Simulation summary

Hf1 Mo3 N4 (space group C2/m), +1.2% uniaxial strain along [100] / DFT-PBE / lattice constant a: 12.61 Å / lattice constant b: 2.930 Å / lattice constant c: 5.015 Å / density: 10.22 g/cm³ / mean distance to the nearest neighbour: 2.195 Å / shortest distance from Mo to its first shell of neighbours: 2.173 Å